Calculated properties

We ran r2SCAN meta-GGA on Sn2GeTe2Se2 (space group #12) and found that its ΔHf is -0.19 eV per atom.

We ran HSE06 hybrid DFT on the point defect W_Mo in MoPt2Cu (space group #123) (sublattice concentration 1/8) and found that its substitutional energy is 0.04 eV.

We ran HSE06 hybrid DFT on LaY2ScO6 (space group #8) and found that its theoretical lowest direct bandgap is 5.300 eV.

When Ag3Cu(100) (space group #129) (8.5 Å thick film) is calculated with PET-OMAD-S (machine-learned potential), the surface energy is 1.31 J/m2.

We ran r2SCAN meta-GGA on the (100) surface of Mn2Fe5Co (space group I4mm) (5.9 Å film) and found that its net spin moment is 2.98 μB/atom.

We ran r2SCAN meta-GGA on the (0001) surface of MoPt3Ni3 (space group P63/m) (10.7 Å film) and found that its surface energy is 1.93 J/m2.

When the (010) surface of K2CaSn2S4 (space group C2/m) (6.0 Å film) is calculated with vdW-DF (remark: doubtful: it includes the strain energy of another functional's geometry), the surface energy is 0.45 J/m2.

We ran GGA-PBEsol on the point defect Ge_N in La5NO2S4 (space group #2) (sublattice concentration 1/4) and found that its net μ_spin per cell is 1 μB and its maximum atom-resolved spin moment is 0.322 μB.

We ran r2SCAN meta-GGA on Y13PbAs7Sb7 (space group #146) and found that its cell parameter a is 11.26 Å and its c-axis lattice parameter is 21.11 Å.

When the neutral point defect O_i in WC-type ZrSe (space group #187) (supercell size: 54 atoms, chemical potential limit: Se-rich) is calculated with GGA-PBEsol, the energy of formation is -3.70 eV.

When HfFeRhIn (space group #216) is calculated with PBEsol+DMFT, the maximum dynamically screened moment of a d shell in the paramagnetic state is 0.378 μB and the max. instantaneous d moment is 1.762 μB.

We ran HSE06 hybrid DFT on Ba4SbAs3 (space group P1) and found that its theoretical band gap Eg is 0.37 eV.

We ran r2SCAN meta-GGA on LaCuAlSi2(100) (space group #119) (6.1 Å thick film) and found that its surface energy is 1.12 J/m2.

We ran GGA-PBEsol on Nb2Co2GaAs (space group #122) and found that its volume per atom is 15.0 Å³/atom.

When RaAg2SnSe4(100) (space group #23) (10.5 Å thick film) is calculated with r2SCAN meta-GGA (remark: doubtful: the cells may differ in a second way, such as a distortion that only some of them made, so their differences needn't come from the stated change), the surface energy is 0.36 J/m2.

We ran GGA-PBEsol on TlHgInBrCl5 (space group #1) and found that its mh* (harmonic average over directions) is 0.869 mₑ, its arithmetic mean of the Voigt and Reuss shear moduli is 5.29 GPa, its E_VRH is 14.45 GPa, its highest zone-center phonon frequency of the computed cell is 255.5 cm^-1, its mixing enthalpy with respect to P312 TlHgInCl6 and P312 TlHgInBr6 is -0.748 meV/atom and its polycrystalline Poisson's ratio ν (Hill average) is 0.367.